Simulation summary

- Mo2O8P (P212121): r2SCAN+U modulus of rigidity 66 GPa, Young's modulus E 148 GPa
- Cu2MgCa2 (C2/c): r2SCAN+rVV10 heat of formation -0.1 eV per atom
- Si2Se (Pmmn), orbitals: Se Si: r2SCAN+D4 calculated offset of the lowest direct gap above the band gap Eg in a free-standing single layer 0.00 eV, monolayer ionization potential 4.84 eV, ΔE_vac across an isolated layer 0.00 eV, calculated ΔEg (free-standing 1L − bulk) 0.12 eV, net magnetic moment per unit area of a freestanding monolayer 0 μB per nm²
- Mg12Zn11SnSe24 (Pm): HSEsol calculated Eg 1.5 eV